Computed values

Compound  Space group  System  Functional  Remark  Result
B20 FeSi  -  point defect P_Si, 25% P-doped  HSE06 hybrid DFT  -  calculated ε(lowest unoccupied) − ε(highest occupied) 0.097 eV; total spin moment m_s of the cell 1 μ_B; largest atomic spin magnetic moment 1.185 μ_B
InGaAs2  R3m  neutral As-on-In antisite (site 2 of 2), 32-atom cell  revPBE  -  calculated ε(lowest unoccupied) − ε(highest occupied) 0.000 eV
SnSi6Ge7  R3  Bi substituting for Ge (site 3 of 3), 1 in 21  DFT-LDA  -  calculated ε(lowest unoccupied) − ε(highest occupied) 0.000 eV
GeSi₂  P3m1  point defect V_Ge⁰ (site 3 of 4), 48-site supercell  vdW-DF-C09  -  calculated ε(lowest unoccupied) − ε(highest occupied) 0.000 eV
TiCuAl  P3m1  -  DFT (PBE)  -  calculated ε(lowest unoccupied) − ε(highest occupied) 0.000 eV
ordered Cd₀.₅Hg₀.₅S₀.₅Se₀.₅  Pmm2  point defect S_Hg⁰, 32-site supercell  HSEsol  -  calculated ε(lowest unoccupied) − ε(highest occupied) 0.920 eV
ordered InP₀.₆Sb₀.₄  R3m  -  DFT (PBE)  -  calculated ε(lowest unoccupied) − ε(highest occupied) 0.000 eV
SnSiGe2  P3m1  Al substituting for Si (site 2 of 3), 1 in 9  DFT (PBEsol)  -  calculated ε(lowest unoccupied) − ε(highest occupied) 0.000 eV
ordered Ge₀.₇₅Si₀.₂₅  R3m  point defect Al_Ge (next to 4 Ge), 1/48 substitution  GFN1-xTB (tight binding)  -  calculated ε(lowest unoccupied) − ε(highest occupied) 0.000 eV
VCrSr₂O₆  Fm3̄m  point defect Bᵢ⁰, 40-site supercell  DFT (PBE)  doubtful: the moment doesn't fit the electron count, so bands are partly filled on this k-mesh  calculated ε(lowest unoccupied) − ε(highest occupied) 0.000 eV
ordered Mg₀.₇₅Zn₀.₂₅S  Pm3̄m  -  PW91  -  calculated ε(lowest unoccupied) − ε(highest occupied) 0.114 eV
GaAlAsBi  I2₁2₁2₁  point defect Si_Ga, 12.5% Si doping, +2% biaxial strain in the (001) plane ({001} in the parent tetragonal cell)  DFT-LDA  -  calculated ε(lowest unoccupied) − ε(highest occupied) 0.000 eV